Simulation summary

When Co1 Ge1 W1 (P31m) is calculated with v2-sregTM, the density of states within about 0.4 eV of the Fermi level is 0.817 states/eV per atom, the spin polarisation near the Fermi level is -21.11 % and the largest spin moment on one atom is 0.930 μB. We ran HSE on Cr substituting for vanadium in a sheet of Hf1 S6 V1 Zr1 (substitution level 1/4) (remark: doubtful: this k-mesh is coarse for a metal) and found that its work function is 6.96 eV. When a neutral Si vacancy (10-fold site) in Co3 Ir1 Si2 (Pmc21) (24 atoms per supercell, pure elements as reference) is calculated with r²SCAN+rVV10 (remark: doubtful: it includes the strain energy of another functional's geometry), the formation energy is 2.82 eV. We ran PET-OMat-S (machine-learned potential) on Ag1 C2 Rb1 (P4/mmm) and found that its volume is 28.0 Å³ per atom. We ran HSE on In2 S4 Sr1 (I422) and found that its lattice constant a is 7.550 Å, its lattice constant c is 6.477 Å, its density is 4.007 g/cm³, its mean distance to the nearest neighbour is 2.582 Å and its mean distance from In to its 4 nearest neighbours is 2.475 Å. We ran r²SCAN+rVV10 on vanadium substituting for Hg (site 2 of 4) in ordered HgS0.125Te0.875 (Fmm2) (substitution level 1/16) (remark: doubtful: it includes the strain energy of another functional's geometry) and found that its substitution energy is -0.09 eV. We ran HSE on Zn8SeTe7 (Pmm2) and found that its formation energy is -0.64 eV per atom. When neutral Sc on the Co site in Co2 Sc5 Te1 (Fmmm) (cell size N_atoms = 32) is calculated with r²SCAN, the mean outward shift of the defect site's first shell of neighbours is 0.207 Å and the largest shift of a host atom is 0.410 Å. We ran SevenNet-0 (machine-learned potential) on In substituting for Mg (14-fold site) in Ag1 Au4 Mg2 Zn1 (P4/mmm) (substitution level 1/8) and found that its substitution energy is 0.83 eV. We ran PET-OMat-S (machine-learned potential) on Pt substituting for Al in Heusler TiCu2Al (substitution level 1/8) and found that its substitution energy is -0.50 eV. We ran HSE06+D3(BJ) on Bi1 Sb1 Se6 Sn2 (R3) (remark: doubtful: it includes the strain energy of another functional's geometry) and found that its energy of mixing from SnBiSe3 and SnSbSe3 in the R-3 structure is 1.578 meV/atom. When Co1 F16 Mg4 Ni1 Zn2 (P-1) is calculated with HSE (remark: doubtful: it includes the strain energy of another functional's geometry), the energy of mixing from Mg2ZnCoF8 and Mg2ZnNiF8 in the P-1 structure is 0.302 meV/atom. We ran GGA-PBEsol on Ga1 N1 S1 Zn1 (Pmc21) and found that its shear modulus (Hill average) is 56.38 GPa, its Young's modulus (Hill average) is 146.1 GPa, its Poisson's ratio (Hill average) is 0.295, its longitudinal speed of sound in a polycrystal is 6.208 km/s, its transverse speed of sound in a polycrystal is 3.345 km/s and its elastic Debye temperature is 451.5 K. We ran GGA-PBEsol on Pt substituting for Ag (next to 12 Ag) in Ag2Al (P4/nmm) (1 in 16) and found that its substitution energy is -0.09 eV. When Sn substituting for Ti (site 2 of 2) in N7 Nb1 Ti4 Zr2 (R-3m) (Sn doping level: 8.33%) is calculated with TM, the density of states within about 0.4 eV of the Fermi level is 0.405 states/eV per atom. We ran PET-OMAD-S+D3(BJ) (machine-learned potential) on a (100) slab of Ag2 Ge1 Hg1 Te4 (I-42m) (thickness t = 6.3 Å) and found that its surface energy is 0.63 J/m². We ran MS-B86bl on Fe2 Os1 P4 Ru1 (Pm) and found that its net magnetic moment is 0.03 μB per atom. When Ta substituting for Zr (13-fold site) in Bi2 Ru1 Zr6 (P31m) (substitution level 1/18) is calculated with r²SCAN, the density of states within about 0.4 eV of the Fermi level is 0.821 states/eV per atom. We ran DFT-LDA on Mg3ZnO4 (Cm) and found that its computed widest gap near the Fermi level is 2.598 eV and its computed gap between filled and empty levels is 2.598 eV. When a neutral Y self-interstitial in rock-salt YSe (Se-rich case, periodic cell with 32 atoms) is calculated with PET-MAD-S 1.6 (machine-learned potential), the formation energy is 9.92 eV. When Ba1 Ca1 O3 Pd1 (C2/c) is calculated with vdW-DF-cx (remark: doubtful: the cell and its end members may not have kept one structure), the energy of mixing from Ba2PdO3 and Ca2PdO3 in the Immm structure is 78.29 meV/atom. We ran HSE on a (100) slab of Cu2 S3 Si1 (Cmc21) (thickness t = 10.8 Å) and found that its ionization potential is 5.95 eV. We ran HSE on Ca substituting for Cu (site 1 of 2) in Cu3 Nb2 O8 (P-1) (substitution level 1/6) (remark: not the ground state; doubtful: it includes the strain energy of another functional's geometry) and found that its substitution energy is -4.65 eV. We ran r²SCAN on AgAl5Se8 (P-42m) and found that its mean electron effective mass is 0.23 electron masses. We ran HSE on a neutral O vacancy (site 2 of 4) in Cr4 Fe1 Mg1 O8 (Imm2) (28 atoms per supercell, pure elements as reference) (remark: doubtful: it includes the strain energy of another functional's geometry) and found that its formation energy is 5.12 eV. We ran HSE on a (11-20) slab of Be2 Mg1 P2 (P-3m1) (thickness t = 7.3 Å) and found that its electron affinity is 3.42 eV. When Ag3 Au1 Ba1 Mg6 (P-6m2) is calculated with vdW-DF3-opt1, the density of states within about 0.4 eV of the Fermi level is 0.530 states/eV per atom. We ran HSE on S substituting for Te (site 3 of 4) in ordered ZnSe0.5Te0.5 (P3m1) (substitution level 1/12) and found that its computed widest gap near the Fermi level is 1.476 eV and its computed gap between filled and empty levels is 1.476 eV. As measured, undoped ZnSe0.5Te0.5 (alloy, F-43m) has a band gap of 2.3 eV. When Au2 Bi1 Pd2 (P4/mbm) is calculated with r²SCAN, the lattice constant a is 7.246 Å, the lattice constant c is 3.597 Å, the density is 14.35 g/cm³, the mean distance to the nearest neighbour is 2.778 Å and the shortest distance between two atoms is 2.774 Å. We ran r²SCAN on Co1 Ge1 Ni3 Si3 (R3) and found that its volume is 11.3 Å³ per atom. We ran GGA-PBEsol on a (010) slab of Ca1 Cl1 O2 Y1 (C2/m) (thickness t = 3.9 Å) and found that its surface energy is 0.74 J/m². When a (100) slab of Co2 Ga2 Sr1 (I4/mmm) (thickness t = 8.3 Å) is calculated with HSE (remark: doubtful: the run may have ended in a false, metastable or unconverged electronic or spin state), the net magnetic moment is 0.60 μB per atom.